Computed values

Within rev-vdW-DF2, the (001) face of alpha-MgH2 (film thickness 15.0 Å) is found to have an electron affinity of 2.19 eV.

A neutral vacancy on the nitrogen sublattice (V_N) in MoN (P3m1) (36-atom supercell, N-rich conditions) was studied in DFT (PBEsol), where its defect formation enthalpy ΔH_f equals 0.43 eV.

Within WC, the (11-20) face of MgCdZnTe3 (P3m1) (film thickness 4.5 Å) is found to have a theoretical minimum vertical band gap of 2.561 eV.

Within DFT (PBEsol), a two-dimensional crystal of InGaSeS is found to have a ΔE_mix vs. isostructural 2D InGaS2 and 2D InGaSe2 of 2.449 meV/atom.

Within DFT (PBEsol), the (110) face of Li2PtGa (F-43m) (film thickness 4.2 Å) is found to have a DOS near E_F (about ±0.2 eV) of 0.334 states/eV per atom.

The (010) face of Na3In2CoO6 (C2/m) (film thickness 4.7 Å) was studied in r2SCAN meta-GGA, where its electron affinity equals 3.02 eV.

Within MACE-MPA-0 (machine-learned potential), Ni2SiGe (Pmc21) is found to have a shear modulus (VRH average) of 66.93 GPa, a Young's modulus E in the Hill approximation of 174.5 GPa, a Poisson's ratio (Hill) of 0.303, a polycrystalline P-wave velocity of 5.806 km/s, a S-wave velocity of the polycrystalline material of 3.084 km/s and a Debye temperature derived from elastic moduli of 437.9 K.

Within WC, ZrTaNbMo3C6 (Pm) (remark: doubtful: it includes the strain energy of another functional's geometry) is found to have a formation energy from the elements of -0.34 eV per atom.

Zn2SeTe (P3m1) was studied in DFT (PBEsol), where its hole effective mass (harmonic mean over directions) equals 0.204 m₀, its shear modulus (VRH average) equals 25.16 GPa, its Young's modulus E in the Hill approximation equals 65.67 GPa, its elastic tensor component C11 equals 91.23 GPa and its elastic tensor component C12 equals 41.64 GPa.

AsP2N5 (Cm) was studied in DFT (PBEsol), where its B_0 equals 110 GPa.

Within DFT (PBE), YAlO3 (P3m1) is found to have an electron effective mass of 0.39 m₀.

An antimony-on-germanium substitution (Sb_Ge) in cubic Mg2Ge (1 out of 8) was studied in r2SCAN meta-GGA, where its lattice constant a equals 6.406 Å, its mean distance between the dopant and its 8 nearest neighbours equals 2.930 Å and its relative change in volume per atom equals 2.524 %.

The (110) surface of B2 PdAl (Pm-3m) (8.6 Å film) was studied in DFT (PBE), where its work function equals 4.70 eV.

Within PET-MAD-S 1.6 (machine-learned potential), Hf2ZrWC4 (C2/m) (remark: without LO-TO splitting) is found to have an ω_max(Γ) of 670 cm⁻¹.

A neutral O vacancy (next to 1 Nb and 2 V) in NbVO5 (P1) (28-atom cell, from the pure elements) was studied in AM05 (remark: doubtful: it includes the strain energy of another functional's geometry), where its defect formation enthalpy ΔH_f equals 2.42 eV.

An oxygen-on-arsenic substitution (O_As) in GaAlAsSb (R3m) (1 out of 7) was studied in DFT (PBE), where its lattice constant a equals 4.155 Å, its c-axis lattice parameter equals 20.78 Å, its mean distance between the dopant and its 4 nearest neighbours equals 2.253 Å and its relative change in volume per atom equals -3.096 %.